Calculations on a Cu substitutional (Cu_Ge) in germanium (at the measured lattice, charge -2, spin 1/2, about Cs symmetry, nucleus: Ge with 4 Ge at 2.45 to 2.47 Å, 5.95 Å from the atom with the most spin, mean of 2 alike) with DFT-HSE06 (remark: probably depends on the cell's size; sensitive to the k-mesh; the isotropic part lacks core polarization) yield a germanium-73 hyperfine tensor eigenvalue closest to zero of -9.92 MHz, a principal HFCC A(⁷³Ge), intermediate in magnitude of -10.3 MHz and a principal component of A(⁷³Ge) with the largest absolute value of -16.9 MHz.